Computed values

Q: What does r²SCAN give for Sc₃AsTe₃ (No. 11)?
A: The shear modulus G is 31 GPa and the E is 76 GPa.

Task: estimate the r2SCAN+rVV10 result for ScTi (P-6m2).
Answer: net magnetic moment μ 0.0 μB per atom

Q: What does r²SCAN give for the (10-1) surface of CaCO3 (P-1)?
A: The E_surf is 0.6 J/m^2.
Measurements on CaCO3 (R-3c) find a surface energy of 0.23 J/m² (experimental).

Q: What does r²SCAN give for Sc₂Co₁₂Si₇ (No. 174)?
A: The shear modulus G is 89 GPa and the E is 231 GPa.

Q: What does HSEsol give for Ag32Zr8TeSe31 (Cm)?
A: The volume per atom is 25 A^3/atom.

Task: estimate the r²SCAN result for CaMn₄Al₈ (No. 139).
Answer: max. atomic moment 3.09 Bohr magnetons, saturation magnetization 0.00 T, absolute value of the spin polarization at E_F 0.00 % and energy change from FM to the most stable non-FM ordering -18 meV per magnetic atom

Task: estimate the r2SCAN+U result for LaSm₃Fe₄O₁₂ (No. 6) (remark: 4f moments left out).
Answer: max. atomic moment 3.93 Bohr magnetons, saturation magnetization 0.00 T and energy change from FM to the most stable non-FM ordering -222 meV per magnetic atom

Q: What does r²SCAN give for sillenite Bi₁₂TiO₂₀?
A: The theoretical minimum direct band gap is 3.26 eV.

Q: What does r2SCAN+rVV10 give for Hg₂CdSe₃ (No. 9) (remark: 98% if the elements aren't told apart)?
A: The fraction of the Wulff shape covered by the predominant {hkl} family is 32 %.

Q: What does HSE06, as a correction to r2SCAN+rVV10 give for the (110) facet of chalcopyrite CuInTe₂ (atoms: as cut, against: water)?
A: The IP (HSE06) is 4.90 eV and the HSE06 electron affinity is 3.88 eV.

Task: estimate the the study of a defect in HSE06 (with r2SCAN's lattice and size correction) result for a Nb-for-Sn substitution in Be₂Sn₂As₃P (No. 5).
Answer: HSE06 donor ionization energy 1.21 eV, HSE06 defect acceptor level above the VBM 0.75 eV and HSE06 trap depth of the deepest defect level, relative to the nearest band edge 0.63 eV

Q: What does r²SCAN give for LaAuGe (No. 186)?
A: The density is 9.48 g/cm³, the decomposition energy ΔE_d (compound minus competing phases) is -44 meV atom⁻¹, the energy of cohesion is 4.71 eV/atom and the total density of states (TDOS) at E_F is 0.19 per eV per atom.

Task: estimate the r²SCAN result for the (31-1) facet of Hf₂Nb₂C₃ (No. 12).
Answer: E_surf 2.1 J/m^2

Task: estimate the PBE0 result for Sr₃Mg₈Sc(PO₄)₈ (No. 143).
Answer: volume per atom 14 A^3/atom

Q: What does r²SCAN give for B4 ZnO?
A: The r2SCAN electronic dielectric constant is 4.38.
As measured, it has an electronic permittivity of 3.72 (wurtzite, low temperature).

Task: estimate the band alignment in G0W0 (on r2SCAN's bands) result for the (001) facet of SrSiO₃ (No. 2).
Answer: E_vac − E_VBM (G0W0, lowest-energy surface) 7.87 eV and electron affinity χ of the lowest-energy surface from G_0W_0 0.25 eV

Task: estimate the r²SCAN result for imiterite (Ag₂HgS₂).
Answer: r2SCAN electronic dielectric constant 9.02

Q: What does r²SCAN give for LuAM (Lu₄Al₂O₉)?
A: The density is 7.70 g/cm³, the decomposition energy ΔE_d (compound minus competing phases) is 41 meV atom⁻¹ and the energy of cohesion is 7.00 eV/atom.

Q: What does r²SCAN give for Sr2DyTaO6 (P21/c) (remark: 4f moments left out)?
A: The net magnetic moment μ is 0.0 μB per atom.

Task: estimate the r2SCAN+rVV10 result for SbSiTe₃ (No. 148).
Answer: density 5.46 g/cm³, decomposition energy ΔE_d (compound minus competing phases) -25 meV atom⁻¹ and energy of cohesion 3.16 eV/atom

Task: estimate the r²SCAN result for Al48TiGe11O96 (C2/m).
Answer: density 3.95 g/cm³, decomposition energy ΔE_d (compound minus competing phases) 17 meV atom⁻¹ and energy of cohesion 6.14 eV/atom

Task: estimate the r2SCAN, of the electrons alone, at long wavelengths result for zircon-type ZrSiO₄.
Answer: birefringence Δn 0.052 and real part of the refractive index 1.969
When it is measured, the size of the birefringence is 0.059 (zircon, at 589 nm) and the refractive index is 1.92 (zircon, at 589 nm, 293 K).

Task: estimate the r²SCAN result for the (111) facet of Sc₂SbS (No. 62) (remark: on (111), next to Sc).
Answer: NH₃ dissociation barrier relative to the adsorbed molecule at the r2SCAN level 0.78 eV, E_FS(NH₃ dissociation, adjacent fragments, r²SCAN) -1.96 eV and E_TS(NH₃ dissociation, r²SCAN) -0.515 eV

Task: estimate the r²SCAN result for chalcopyrite CdSnSb₂.
Answer: net magnetic moment μ 0.0 μB per atom